DFT results

Within r²SCAN, AgGa2Al3 (C2/m) is found to have an average net Bader charge per Ag atom of -0.75 e, an average net Bader charge per Ga atom of -0.65 e and an average net Bader charge per Al atom of 0.69 e.
Within r²SCAN, Ni2ZrY (P2_1/m, No. 11) is found to have an average net Bader charge per Y atom of 1.52 e, an average net Bader charge per Zr atom of 1.35 e and an average net Bader charge per Ni atom of -1.43 e.
Within r2SCAN+rVV10, PaGaKBr6 (P-31c, No. 163) is found to have an average net Bader charge per K atom of 0.86 e, an average net Bader charge per Ga atom of 0.70 e, an average net Bader charge per Pa atom of 2.32 e and an average net Bader charge per Br atom of -0.65 e.
Within r2SCAN+U, CoFrPO4 (Pna2_1, No. 33) is found to have an average net Bader charge per Fr atom of 0.91 e, an average net Bader charge per Co atom of 1.43 e, an average net Bader charge per P atom of 3.88 e and an average net Bader charge per O atom of -1.56 e.
MoW6V (Cmmm, No. 65) was studied in r²SCAN, where its average net Bader charge per V atom equals 0.88 e, its average net Bader charge per W atom equals -0.16 e and its average net Bader charge per Mo atom equals 0.08 e.
Within r²SCAN, InNi2Y2 (P4/mbm, No. 127) is found to have an average net Bader charge per Y atom of 1.56 e, an average net Bader charge per Ni atom of -1.18 e and an average net Bader charge per In atom of -0.77 e.
Within r2SCAN+rVV10, AuCeI5 (C2/c, No. 15) is found to have an average net Bader charge per Ce atom of 1.81 e, an average net Bader charge per Au atom of -0.07 e and an average net Bader charge per I atom of -0.35 e.
Within r²SCAN, BaSr2As2O8 (R-3m, No. 166) is found to have an average net Bader charge per Ba atom of 1.64 e, an average net Bader charge per Sr atom of 1.68 e, an average net Bader charge per As atom of 2.79 e and an average net Bader charge per O atom of -1.32 e.